compound; space group; system; method; remark; result
tungsten (W); Im-3m; γ-line for a rigid shift of 1/2[1-11] on the (110) plane, normal strain of −3% across the plane (negative = compressive), σ⊥ held at the resulting value and its work included; LDA on r2SCAN geometries; not checked against measurements; unstable stacking-fault energy, relaxed only along the normal 2110 mJ/m²
Zr5Al4; P63/mcm; r2SCAN structure; LAK + Boltzmann transport with a constant relaxation time; "the same calculation in r2SCAN missed its lab check on Hall coefficients for a constant mean free path; so anisotropic that a polycrystal's value can lie far from the mean"; "low-field ordinary Hall constant at 295 K for a field applied along the a direction (positive if hole-like) -1.86 ×10⁻¹⁰ m³/C; initial slope dρ_H/dB of the ordinary Hall resistivity at 295 K for B ∥ c (negative if electron-like) 14.0 ×10⁻¹⁰ m³/C; directionally averaged low-field Hall coefficient R0 at T = 295 K 3.42 ×10⁻¹⁰ m³/C"
aqueous cleavage of the Zn-O bond of Zn(OH)(H2O)2-OSn(OH)3 (a cluster model of an oxide of In, Ga, Zn or Sn, such as IGZO or ITO) by F⁻; -; 1 M etchant, 3 more waters treated explicitly, bond from the metal to the incoming group forms first; LC-ωPBE-D3(BJ)/SMD//B3LYP-D4; "this method missed its lab check; the metal has fewer neighbors than in many solids, so may react far more easily than its film; the metal may hold too few waters; ωB97M-V's barriers on metals are below measured ones; forms with a further bridge, which can be much lower, were left out"; "maximum Gibbs energy rise from the reactants or any minimum to a later transition state at 25 °C 37.6 kJ mol⁻¹; log₁₀(k_TST/s⁻¹) per bond (25 °C, [etchant] = 1 M) 6.2"
Fe; Im-3m; cleavage through a sheet of Pd on Fe sites in the (110) plane, 4.55 Pd per nm² or 1 per 4 primitive cells of the plane, neutral cell, cut between atomic planes 1.97 Å apart; DFT-PBEsol; not checked against measurements; "W_sep(with Pd) − W_sep(pure) per Pd atom for rigid cleavage -1.04 eV; maximum traction under rigid separation 35.2 GPa; relative change in peak traction with respect to the pure crystal -12.9 %"
the second transition state in the aqueous cleavage of the Si-N bond of Si(OH)3-NHBH2 (a cluster model of SiBN) by F⁻; -; "3 further explicit waters, etchant at 1 mol/L, associative path; at this point: Si-N breaks and H transfer"; ωB97M-V/SMD//B3LYP-D4; -; "Wiberg bond order between the central Si and the leaving N 0.12; IAO partial charge of the central Si 1.96 e; IAO partial charge of the leaving nitrogen atom -0.96 e"
gaseous CoCp(CO)(thf); -; thf: tetrahydrofuran; r2SCAN-D4//PBE0-D3(BJ); a ground state's spin is unsure; relative energy of the broken-symmetry singlet (triplet = 0) 9.8 kJ mol⁻¹
the gas-phase dissociation InMe3(thf)⁺ → InMe2(thf) + CH3⁺; -; thf: tetrahydrofuran; ωB97M-V//ωB97X-D3(BJ); not checked against measurements; ΔE of dissociation at 0 K 5.31 eV
amorphous SiO2 with 4.1 OH/nm²; -; "reaction O-[C5H13O2Si]* + Hf(OtBu)4 → O-Hf(OtBu)3* + [C5H13O2Si]OtBu (Hf(OtBu)4 = tetrakis(tert-butoxo)hafnium) at a full inhibitor layer of trimethoxy(propyl)silane (bound by Si(nPr)(OMe)3 + H* → SiC5H13O2* + CH4O; 2.8 per nm²), lateral cell area 1.45 nm², under 10 Pa of gas"; transition-state theory on optB88-vdW//r2SCAN+rVV10; "not checked against measurements; from a constrained structure, not a true saddle; one patch of a glass that a learned potential made; the final products' energy is unknown; the slab has a lower form; with estimated vibrations"; "log10(net TOF / s⁻¹) at 150 °C, without competing reactions -58.9; log10(net TOF / s⁻¹) at 250 °C, without competing reactions -49.2; log10(net TOF / s⁻¹) at 350 °C, without competing reactions -42.6"